First-principles data

| Formula | System | Method | Remark | Result |
|---|---|---|---|---|
| monolayer H-MoTe2 on a polar monolayer of α-In2Se3-type Ga2Te3 | 2×2 on √3×√3 cells, rotated by 30°, the polar layer strained to fit, the polar layer's dipole away from H-MoTe2, which lies on its sixfold side | rev-vdW-DF2 | not checked against measurements; rough, as the gap is nearly or fully closed | valence band offset (H-MoTe2's edge minus the polar layer's) -0.080 eV; valence band edge of H-MoTe2 relative to the vacuum below the polar layer -4.505 eV; conduction band offset (H-MoTe2's edge minus the polar layer's) 1.048 eV; conduction band edge of H-MoTe2 relative to the vacuum below the polar layer -3.340 eV |
| single HfS$_2$ sheet placed on a single polar sheet of CuBiP$_2$S$_6$ | cells: √3×√3 on 1×1, rotation: 30°, strained to fit: polar layer, its dipole: toward HfS$_2$, its contact side: with Cu | r2SCAN+rVV10 | not checked against measurements | valence-band offset ΔE$_v$ (HfS$_2$ minus polar layer) -0.665 eV; valence band maximum of HfS$_2$ relative to the vacuum level below the polar layer -7.046 eV; conduction band offset ΔE$_c$ (HfS$_2$ minus polar layer) -1.421 eV; conduction band minimum of HfS$_2$ relative to the vacuum level below the polar layer -5.434 eV |
| single ZrS$_2$ sheet placed on a single polar sheet of CuInP$_2$Se$_6$ | cells: √3×√3 on 1×1, rotation: 30°, strained to fit: polar layer, its dipole: toward ZrS$_2$, its contact side: with Cu | HSE06 on r2SCAN+rVV10 geometries | not checked against measurements | valence-band offset ΔE$_v$ (ZrS$_2$ minus polar layer) -1.052 eV; valence band maximum of ZrS$_2$ relative to the vacuum level below the polar layer -7.420 eV; conduction band offset ΔE$_c$ (ZrS$_2$ minus polar layer) -1.136 eV; conduction band minimum of ZrS$_2$ relative to the vacuum level below the polar layer -5.392 eV |